Computed values

Formula; Symmetry; measured; Method; Remark; Formation energy [eV/atom]
AlB2-type hafnium diboride; -; formation enthalpy -334.7 kJ/mol (hexagonal, 298 K); PET-MAD-S 1.6 (machine-learned potential); -; -1.08
RuAl; P4/mmm; RuAl (Pm-3m): formation enthalpy -120 kJ/mol, or -0.64 eV/atom; r2SCAN+SOC; -; -0.72
La2PtAu; R3m; -; HSE; -; -1.00
orthorhombic AlAs2Ga; Pmm2, no. 25; -; PET-OMat-S (machine-learned potential); -; -0.41
tetragonal AgCuGeSe4Zn; I-4, no. 82; -; PET-OMat-S (machine-learned potential); -; -0.33
YSi2TaO8; I-4m2; -; MACE-MPA-0 (machine-learned potential); -; -3.11
zircon lutetium orthovanadate; -; -; vdW-DF2; doubtful: it includes the strain energy of another functional's geometry; -3.41
Sc4P3S; Cmmm; -; HSE; -; -1.85
tetragonal Ir3MgNb2; P4/mmm, no. 123; -; HSE; -; -0.60
tetragonal Hg5SSe4; I-4m2, no. 119; -; LDA; doubtful: it includes the strain energy of another functional's geometry; -0.17
MgRuIn; Pmmm; -; r²SCAN; -; -0.09
rhombohedral HgMg2Te4Zn; R3m, no. 160; -; r²SCAN; -; -0.70
trigonal C2Si2V3W; P3m1, no. 156; -; PET-OMat-S (machine-learned potential); -; -0.43
tetragonal AsGa4Sb3; P-4m2, no. 115; -; r²SCAN; -; -0.26
Sc2AgC; R-3m; -; r²SCAN; -; -0.48
monoclinic Cd3MgS2Se2; Pm, no. 6; -; GGA-PBEsol; -; -0.77